[transition-state theory on optB88-vdW//r2SCAN+rVV10 (no better than guessing on published processes)] pristine Cu(111) compared to a-HfO₂ with a surface OH density of 6.7 per nm², initial uptake of (cyclopentadienyl)trimethoxohafnium with no inhibitor, precursor at 10 Pa (remark: r2SCAN+rVV10 missed its lab check on sticking probabilities; first steps on ideal surfaces, not a film's selectivity; one patch of a glass that a learned potential made; the limits are for a further step that takes 1 s or no time; this approach missed its lab check on selectivity; uptake on HfO2 may be too high): lower limit of log10 of the uptake rate on Cu(111) over that on HfO2 (150 °C) = -5.4, lower limit of log10 of the uptake rate on Cu(111) over that on HfO2 (350 °C) = -7.3